[DFT-r2SCAN] β-silicon nitride, pair made of a substitutional B impurity at the Si site and a substitutional C impurity at the Si site (BSi–CSi), Cs geometry, charge q = +1 (remark: further local modes may be missing): average distance between the defect C atom and 3 neighboring N atoms = 1.394 Å, average distance between the defect B atom and 4 neighboring N atoms = 1.582 Å, net spin magnetic moment = 2 Bohr magnetons